Computed values

According to r2SCAN+rVV10//rev-vdW-DF2, Ru(CH3C(O)CHC(CH2)O)(acac) adsorbed on Al/Ru-terminated RuAl(110) (acac: acetylacetonate) (remark: the same calculation in rev-vdW-DF2 missed its lab check; the slab's lower magnetic state isn't used) has a formation energy relative to Ru(s), CH4(g), H2O(g) and H2(g) of 10.08 eV.
At the optB88-vdW//rev-vdW-DF2 level, the Al(CH3)2 adsorbate on the Al/Ir-terminated IrAl(110) slab with a pre-existing Ir adlayer of 15.6 atoms nm⁻² (periodic surface cell of 1.02 square nanometres) (remark: the same calculation in rev-vdW-DF2 missed its lab check on clean surfaces; an adsorbed state may be short-lived) shows a formation energy with Al(s), CH4(g) and H2(g) as reference states of -1.16 eV and a ΔE_ads relative to the clean surface (positive = weaker adsorption) of -0.63 eV.
According to RPBE//rev-vdW-DF2, adsorbed SiH3SiH2SiH2 on CoSi(100) (mixed Co/Si termination, Cl precoverage 8.5 nm⁻²) (periodic surface cell of 1.17 square nanometres) (remark: the same calculation in rev-vdW-DF2 missed its lab check on clean surfaces; the surface itself rearranges; the layer rearranges into a higher form than its reference, and a lower one may exist) has a formation energy (reference species: SiH4(g), H2(g)) of 1.97 eV.
According to rev-vdW-DF2, AlH(CH3O) on Al-terminated ZrAl3(110) with the ZrAl₃-type (D0₂₃) structure (remark: this method missed its lab check) has a formation energy relative to Al(s), CH4(g), H2O(g) and H2(g) of -0.86 eV.
According to HSE06 hybrid DFT, interstitial C near the interface of nitrided SiO2 on 4H-SiC(11-20) (0.1 Å into the amorphous SiO2 from interface 2, bonded to 1 H + 1 N + 1 Si at charge +2, bonded to 1 O + 2 Si at charge -2, Fermi level at the VBM of 4H-SiC, against graphite) (remark: one site in one model; includes a wider rearrangement of the stack; its rebonding leaves an atom further out short of a bond; not checked against measurements) has a defect formation energy in charge state -1 of 7.25 eV.
At the optB88-vdW//rev-vdW-DF2 level, HCO adsorbed on Al/Cu-terminated θ-CuAl2 (101) slab (remark: the same calculation in rev-vdW-DF2 missed its lab check; the surface itself rearranges) shows an E_f [CH4(g)/H2O(g)/H2(g) reference] of 1.36 eV.
According to HISS, a near-interface hydrogen interstitial in a-SiO2/ML-MoS2 (7.7 Å into the amorphous SiO2 from interface 2, bonded to 1 O at charge +1, bonded to 1 Si at charge -1, Fermi level at the VBM of monolayer MoS2, against H2 molecules) (remark: one site in one model; not checked against measurements) has a defect formation energy in charge state +1 of -0.53 eV, a defect formation energy in charge state 0 of 2.30 eV and a defect formation energy in charge state -1 of 3.87 eV.
At the RPBE//rev-vdW-DF2 level, CH3CH2CHC on Ir(100) (remark: the same calculation in rev-vdW-DF2 missed its lab check) shows a formation energy (reference species: CH4(g), H2(g)) of 3.59 eV.
At the r2SCAN meta-GGA level, boron interstitial near the heterointerface of an amorphous SiO2 film on amorphous InGaZnO4 (0.6 Å into the amorphous SiO2 from interface 2, bonded to 3 O at charge +3, bonded to 3 O at charge +1, Fermi level at the VBM of amorphous InGaZnO4, against α-rhombohedral B) (remark: one site in one model; includes a wider rearrangement of the stack; the defect moves or rebonds away from this site; not converged with the cell's size; an unsure charge correction; not checked against measurements) shows a defect formation energy in charge state +3 of -6.65 eV.
According to DD-PBE0, interstitial O2 in amorphous In-Zn-O (In:Zn = 1:5) (at a site beside a void where it rests at charge 0 as a triplet O2 molecule, with O bonded to Zn at 2.33 Å, Zn at 2.38 Å, Zn at 2.41 Å, and O bonded to Zn at 2.23 Å, Zn at 2.45 Å, Fermi level at the conduction band minimum, against O2 gas) (remark: a learned potential made the glass; not checked against measurements, and a related check on crystals missed; without dispersion; one site in one model) has a formation energy in charge state -1 of 0.92 eV and a formation energy in charge state -2 of 0.41 eV.
At the HISS level, hydrogen interstitial near the heterointerface of an amorphous La2O3 film on amorphous HfO2 (z = 6.3 Å into a-La2O3 (z = 0 at interface 2), nearest bonded atoms 1 O at q = +1 and 4 La at q = -1, ε_F = ε_VBM of a-La2O3, μ set by molecular H2) (remark: one site in one model; the H stays a proton, with its electrons on the stack's own atoms; not checked against measurements) shows a defect formation energy in charge state 0 of 0.69 eV.
At the rev-vdW-DF2 level, CH2CNCH2 on η2-CuAl(001) with mixed Al/Cu termination (cell axes ordered b < c < a) (remark: this method missed its lab check) shows an E_f [CH4(g)/NH3(g)/H2(g) reference] of 3.10 eV.
At the optB88-vdW//rev-vdW-DF2 level, the SiH3SiHSiH3 adsorbate on the NiSi(111) slab with mixed Ni–Si termination and a pre-existing adlayer of 8.6 CO units per nm² (periodic surface cell of 1.16 square nanometres) (remark: the same calculation in rev-vdW-DF2 missed its lab check on clean surfaces; the layer rearranges into a higher form than its reference, and a lower one may exist) shows a formation energy (reference species: SiH4(g), H2(g)) of 0.24 eV and a ΔE_ads relative to the clean surface (positive = weaker adsorption) of 1.43 eV.
According to HISS, F on O's site in amorphous Ga-Zn oxide (Ga:Zn = 5:1) (at an O site originally bonded to Ga at 1.90 Å, Ga at 1.92 Å, Zn at 2.01 Å, Zn at 2.12 Å, Fermi level at the conduction band minimum, against ½F2 and ½O2) (remark: a learned potential made the glass; not checked against measurements; one site in one model; includes a lasting rearrangement of the glass) has a formation energy in charge state +1 of -0.13 eV.
At the rev-vdW-DF2 level, Al(CH3)2* on Al/Ni-terminated NiAl(110) bearing 1.2 pre-adsorbed 1,4-diisopropyl-1,4-diazabutadiene (iPr-dad) molecules per nm² (1.64 nm² cell, iPr-dad: 1,4-diisopropyl-1,4-diazabutadiene) (remark: this method missed its lab check on clean surfaces) shows a formation energy with Al(s), CH4(g) and H2(g) as reference states of 0.10 eV.
At the optB86b-vdW on r2SCAN geometries level, a neutral Ni vacancy in Ni2Si [Pnma] (remark: not checked against measurements) shows an E_f (bulk Ni reference) of 1.16 eV.
At the r2SCAN meta-GGA level, interstitial O near the interface of amorphous HfO2 on amorphous InGaZn4O7 (1.0 Å into the amorphous InGaZn4O7 from interface 2, bonded to 2 O at charge +2, bonded to 2 Hf + 1 Zn at charge -2, Fermi level at the VBM of amorphous InGaZn4O7, against O2 molecules) (remark: one site in one model; not checked against measurements) shows a defect formation energy in charge state +2 of 0.33 eV and a defect formation energy in charge state +1 of 0.77 eV.
According to r2SCAN+rVV10, interstitial H near the interface of amorphous Al2O3 on SnO(001) (0.0 Å into the SnO from interface 1, bonded to 1 O at charge +1, bonded to 1 Sn at charge -1, Fermi level at the VBM of SnO, against H2 molecules) (remark: one site in one model; its depth differs with its charge; not checked against measurements) has a defect formation energy in charge state +1 of -1.07 eV.
According to r2SCAN meta-GGA, interstitial B near the Si(001)/Si4O5N2 interface (0.5 Å into the amorphous Si4O5N2 from interface 2, bonded to 1 O + 2 Si at charge +1, bonded to 1 N + 1 O + 1 Si at charge -1, Fermi level at the VBM of Si, against α-rhombohedral B) (remark: one site in one model; not checked against measurements) has a defect formation energy in charge state 0 of 2.56 eV.
According to HSE06+D3(BJ), S replacing O near the interface of amorphous Al2O3 on a single MoS2 layer (6.6 Å into the amorphous Al2O3 from interface 1, at a site bonded to 3 Al, Fermi level at the VBM of monolayer MoS2, against orthorhombic S8 and O2 molecules) (remark: one site in one model; not checked against measurements) has a defect formation energy in charge state +1 of 3.89 eV and a defect formation energy in charge state 0 of 3.82 eV.
At the r2SCAN meta-GGA level, an O vacancy in amorphous In-W-Zn oxide (In:W:Zn = 3:1:2) (mean over sites, Fermi level at the conduction band minimum, against ½O2) (remark: a learned potential made the glass; not checked against measurements; single trapped electrons weren't searched, and may be lower in hybrids; some of its traps are shallow in r2SCAN, and may ionise in a larger cell; at some sites another trap is over 1 eV lower) shows a formation energy in charge state 0 of 3.61 eV.
At the r2SCAN+rVV10//rev-vdW-DF2 level, Hf(N(CH3)2)3(NH3)Cp adsorbed on Hf/N-terminated HfN(100) (remark: the same calculation in rev-vdW-DF2 missed its lab check; some starts fell apart, so it may be short-lived) shows a formation energy relative to Hf(s), CH4(g), NH3(g) and H2(g) of 6.76 eV.
According to HSE06 hybrid DFT, fluorine interstitial (F_i) in a-In-Ga-Zn-O with In:Ga:Zn = 2:2:1 (mean over 4 sites with 2 In + 1 Zn around the defect's anion, Fermi level at the conduction band minimum, against ½F2) (remark: a learned potential made the glass; not checked against measurements) has a formation energy in charge state -1 of -3.53 eV.
At the HSE06 hybrid DFT level, hydrogen interstitial near the heterointerface of an amorphous HfO2 film on amorphous Al2O3 (depth of 1.9 Å in amorphous Al2O3 from interface 1, 1 O neighbor(s) in charge state +1, 2 Al neighbor(s) in charge state -1, E_F = E_VBM of a-HfO2, referenced to molecular H2) (remark: one site in one model; not checked against measurements) shows a defect formation energy in charge state +1 of -3.53 eV.